Simulation summary

[LDA] W/N co-substituted rutile TiO2 (1 Ti-site W and 2 O-site N per 16 f.u.), lowest-energy configuration found, zero stress, Fmm2, ideal rutile axes a ≤ b (remark: the same calculation in PBEsol on the r2SCAN+rVV10 structure missed its lab check): optical permittivity along a = 7.80, optical permittivity along b = 7.80, optical permittivity along c = 9.16
[PBEsol] TiO2 (anatase, 16 f.u.) with Pb on 1 of the Ti sites and F on 2 of the O sites, lowest-energy configuration found, relaxed to zero stress, space group P-4m2, parent anatase axes with a ≤ b (remark: the same calculation in PBEsol on the r2SCAN+rVV10 structure missed its lab check): optical permittivity along a = 6.32, optical permittivity along b = 6.32, optical permittivity along c = 6.09
[LDA] a (101) superlattice of rutile TiO2 and SnO2, 1 and 3 cation planes in turn, stress-free, space group Pc, the ideal rutile cell's axes (remark: the same calculation in PBEsol on the r2SCAN+rVV10 structure missed its lab check): optical permittivity along a = 4.85, optical permittivity along b = 4.93, optical permittivity along c = 5.39
[PBEsol] perovskite BaTiO3 with 1 Ti replaced by Ta and 1 O by N in a supercell of 8 formula units, zero-stress geometry with Cm symmetry, lowest-energy atomic arrangement found, axes chosen so that a_pc ≤ b_pc ≤ c_pc (remark: the same calculation in PBEsol on the r2SCAN+rVV10 structure missed its lab check): optical permittivity along a = 6.04, optical permittivity along b = 6.04, optical permittivity along c = 6.24